DFT results

the gas-phase reaction W(NtBu)2(NH2)2 → W(NtBu)2(NH2) + NH2; PBE0-D3(BJ); W-N distance to the leaving ligand in the reactant 1.960 Å; total Wiberg-Mayer bond order to the leaving ligand 0.94; relaxed force constant of the bond that breaks 375 N/m; Bader charge on the leaving ligand in the reactant -0.51 e; electronic dissociation energy to unrelaxed fragments 427 kJ/mol
gas-phase reaction W(CO)5(N2) → W(CO)5 + N2; PBE0-D3(BJ); W-N distance to the leaving ligand in the reactant 2.115 Å; total Wiberg-Mayer bond order to the leaving ligand 0.49; relaxed force constant of the bond that breaks 155 N/m; Bader charge on the leaving ligand in the reactant -0.19 e; electronic dissociation energy to unrelaxed fragments 118 kJ/mol
gas-phase reaction WCl2(NMe2)4 → WCl2(NMe2)3 + NMe2; PBE0-D3(BJ); W-N distance to the leaving ligand in the reactant 1.982 Å; total Wiberg-Mayer bond order to the leaving ligand 0.97; relaxed force constant of the bond that breaks 319 N/m; Bader charge on the leaving ligand in the reactant -0.36 e; electronic dissociation energy to unrelaxed fragments 313 kJ/mol